Crystal  Space group  System  Functional  DOS near E$_F$ (about ±0.2 eV) [states/eV per atom]  Spin polarisation of the electronic states near the Fermi level [%]  Largest atomic spin magnetic moment [μ_B]
Zr6FeCo5  Cmmm  (010) surface, 20.0 Å film  BEEF-vdW  0.733  28.72  1.114